Calculated properties

Within rev-vdW-DF2, lead magnesium iodide (PbMgI4) (space group #166) is found to have a lowest optical-branch frequency at the BZ center (negative for an imaginary mode) of -129.5 1/cm.

Within PET-OMAD-S+D3(BJ) (machine-learned potential), a free-standing 2D crystal of indium monotelluride is found to have a lowest optical-branch frequency at the BZ center (negative for an imaginary mode) of 27.92 1/cm.

Within r2SCAN meta-GGA, W2MoSi6 (space group C2/m) is found to have a lowest optical-branch frequency at the BZ center (negative for an imaginary mode) of 131.8 1/cm.

A free-standing 2D crystal of carbon (in-plane ε_xx = ε_yy = -0.8%) was studied in r2SCAN meta-GGA, where its lowest optical-branch frequency at the BZ center (negative for an imaginary mode) equals 886.5 1/cm.

Within DFT-LDA, magnesium beryllium arsenide (MgBe2As2) (space group #164) is found to have a lowest optical-branch frequency at the BZ center (negative for an imaginary mode) of 98.18 1/cm, a mean electronic dielectric constant ε_∞ of 10.66 and a n_avg (long-wavelength limit, mean over directions) of 3.265.

Within PBE+D3(BJ), magnesium tin oxide (MgSn3O4) (space group #8) (-1.2% axial strain in the [001] direction) is found to have a lowest optical-branch frequency at the BZ center (negative for an imaginary mode) of 32.67 1/cm.

WMoSiN (space group #25) was studied in PET-MAD-S 1.6 (machine-learned potential), where its lowest optical-branch frequency at the BZ center (negative for an imaginary mode) equals 159.3 1/cm.

Within PBE+D3(BJ), tetragonal Bi2Pd (uniaxial [110] strain of -3.6%, laterally clamped) is found to have a lowest optical-branch frequency at the BZ center (negative for an imaginary mode) of 41.17 1/cm.